With DFT (r2SCAN), we obtain for triclinic Ag3SbF12(110) (space group P-1) (top layer F, then F and 2 F) a vertical relaxation of surface fluorine (negative towards the centre of the slab) of -0.06 Å. Calculations on orthorhombic BaSbO2Cl(130) (space group Cmcm) (top layer Cl, then SbO2) with DFT (r2SCAN) yield a vertical relaxation of surface chlorine (negative towards the centre of the slab) of -0.03 Å. Calculations on hexagonal Nd3CuGeS7(11-20) (space group P63) (top layer Nd, then NdS) with DFT (r2SCAN) yield a vertical relaxation of surface neodymium (negative towards the centre of the slab) of -0.31 Å. Calculations on rhombohedral GaAlF6(11-20) (space group R-3) (top layer 2 F, then F) with DFT (r2SCAN) yield a vertical relaxation of surface fluorine (negative towards the centre of the slab) of 0.33 Å. With DFT (r2SCAN), we obtain for wolframite-type InVO4(001) (space group P2/c) (top layer O, then O and InV) a vertical relaxation of surface oxygen (negative towards the centre of the slab) of -0.17 Å. With DFT (r2SCAN), we obtain for the (100) surface of NdPt2 (space group Fd-3m) (ending in half a plane of Nd over 2 Pt) a vertical relaxation of surface neodymium (negative towards the centre of the slab) of -0.22 Å. Calculations on the (110) surface of MgZnTe2 (space group I-42d) (ending in Te over MgZn) with r2SCAN+rVV10 yield a vertical relaxation of surface tellurium (negative towards the centre of the slab) of 0.18 Å. With DFT (r2SCAN), we obtain for orthorhombic BaGe(010) (space group Cmcm) (top layer Ba, then Ge) a vertical relaxation of surface barium (negative towards the centre of the slab) of -0.01 Å. Calculations on tetragonal MgNbPd6(101) (space group P4/mmm) (top layer a half layer of MgPd, then 2 Pd) with DFT (r2SCAN) yield a vertical relaxation of surface magnesium (negative towards the centre of the slab) of -0.17 Å and a vertical relaxation of surface palladium (negative towards the centre of the slab) of -0.12 Å. Calculations on orthorhombic TcP3(201) (space group Pnma) (top layer P, then P, P and P) with DFT (r2SCAN) yield a vertical relaxation of surface phosphorus (negative towards the centre of the slab) of -0.47 Å. Calculations on rhombohedral ScGa(BO3)2(10-11) (space group R-3) (top layer a half layer of Ga, then O) with DFT (r2SCAN) yield a vertical relaxation of surface gallium (negative towards the centre of the slab) of -0.29 Å. Calculations on tetragonal Zr3Te(100) (space group I-4) (top layer Zr, then Te) with DFT (r2SCAN) yield a vertical relaxation of surface zirconium (negative towards the centre of the slab) of -0.36 Å. Calculations on MnP-type MoAs(100) (top layer As, then Mo) with DFT (r2SCAN) yield a vertical relaxation of surface arsenic (negative towards the centre of the slab) of 0.05 Å. With DFT (r2SCAN), we obtain for the (101) surface of Sr3W2N6 (space group I4/mmm) (ending in WN over N) a vertical relaxation of surface tungsten (negative towards the centre of the slab) of -0.07 Å and a vertical relaxation of surface nitrogen (negative towards the centre of the slab) of 0.32 Å. Calculations on hexagonal NpGa2(10-10) (space group P6/mmm) (top layer Ga, then Np) with DFT (r2SCAN) yield a vertical relaxation of surface gallium (negative towards the centre of the slab) of 0.09 Å. With r2SCAN+rVV10, we obtain for triclinic In2SiS3(01-1) (space group P-1) (top layer In, then InS) a vertical relaxation of surface indium (negative towards the centre of the slab) of -0.29 Å. Calculations on the (103) surface of CaRh2Si2 (space group I4/mmm) (ending in Rh over Si) with DFT (r2SCAN) yield a vertical relaxation of surface rhodium (negative towards the centre of the slab) of -0.21 Å. Calculations on the (100) surface of Cd3Tl2Sb3 (space group C2/m) (ending in TlSb over Tl) with r2SCAN+rVV10 yield a vertical relaxation of surface thallium (negative towards the centre of the slab) of 0.15 Å and a vertical relaxation of surface antimony (negative towards the centre of the slab) of 0.30 Å. With r2SCAN+rVV10, we obtain for orthorhombic Rb2SnAs2(110) (space group Ibam) (top layer Rb, then As) a vertical relaxation of surface rubidium (negative towards the centre of the slab) of -0.16 Å. With DFT (r2SCAN), we obtain for monoclinic Na4P4O8N4H4·2H2O(10-1) (space group C2/c) (top layer H, then H, NaO and O) a vertical relaxation of surface hydrogen (negative towards the centre of the slab) of -0.98 Å. Calculations on the (100) surface of BaIrGe3 (space group I4mm) (ending in BaIrGe3 over BaIrGe3) with DFT (r2SCAN) yield a vertical relaxation of surface barium (negative towards the centre of the slab) of 0.13 Å and a vertical relaxation of surface iridium (negative towards the centre of the slab) of -0.20 Å. Calculations on the (100) surface of La2O(CN2)2 (space group C2/c) (ending in N over C) with DFT (r2SCAN) yield a vertical relaxation of surface nitrogen (negative towards the centre of the slab) of -0.11 Å. Calculations on tetragonal Al2SbP(101) (space group I-42d) (top layer a half layer of Al, then Sb) with r2SCAN+rVV10 yield a vertical relaxation of surface aluminum (negative towards the centre of the slab) of -0.74 Å. With DFT (r2SCAN), we obtain for L21 Ni2NbSn(100) (top layer a half layer of NbSn, then 2 Ni) a vertical relaxation of surface niobium (negative towards the centre of the slab) of -0.11 Å and a vertical relaxation of surface tin (negative towards the centre of the slab) of -0.05 Å. With DFT (r2SCAN), we obtain for the (11-20) surface of Sr7Zr(BO3)6 (space group R-3) (ending in O over half a plane of Sr and Sr) a vertical relaxation of surface oxygen (negative towards the centre of the slab) of -0.13 Å. Calculations on tetragonal BaScCo4P4(101) (space group P4/mmm) (top layer P, then P and Co) with DFT (r2SCAN) yield a vertical relaxation of surface phosphorus (negative towards the centre of the slab) of -0.07 Å. With DFT (r2SCAN), we obtain for orthorhombic Y3In5(110) (space group Cmcm) (top layer In, then In and 2 Y) a vertical relaxation of surface indium (negative towards the centre of the slab) of 0.01 Å. With r2SCAN+U, we obtain for orthorhombic AlWO4(100) (space group Cmmm) (top layer O, then AlWO2) a vertical relaxation of surface oxygen (negative towards the centre of the slab) of 0.12 Å. Calculations on orthorhombic Na2AuBi(310) (space group Cmcm) (top layer Na, then Bi, Na and 2 Au) with r2SCAN+rVV10 yield a vertical relaxation of surface sodium (negative towards the centre of the slab) of -0.38 Å. Calculations on triclinic CaCrP2O7(001) (space group P-1) (top layer O, then O) with r2SCAN+U yield a vertical relaxation of surface oxygen (negative towards the centre of the slab) of -0.15 Å. Calculations on orthorhombic Bi2TiO5(310) (space group Cmc21) (top layer O, then O) with DFT (r2SCAN) yield a vertical relaxation of surface oxygen (negative towards the centre of the slab) of -0.27 Å. Calculations on the (001) surface of SrCo2Sn8 (space group Cccm) (ending in half a plane of Sr2Sn2 over Sn) with DFT (r2SCAN) yield a vertical relaxation of surface strontium (negative towards the centre of the slab) of -0.51 Å and a vertical relaxation of surface tin (negative towards the centre of the slab) of -0.57 Å.